Computed values

Within r2SCAN with spin–orbit coupling, lithium yttrium niobium oxide (LiY₂NbO₆) in P2₁/c, No. 14 is found to have a valence-band spin splitting of 0.00 meV, an α (VB spin splitting) of 0.00 eV Å, a conduction-band spin splitting of 0.00 meV and a conduction band spin splitting parameter αc of 0.00 eV Å. MgPaSbO₆ in P3̄1c, No. 163 was studied in DFT (r2SCAN), where its cell volume per atom equals 12.4 Å^3/atom.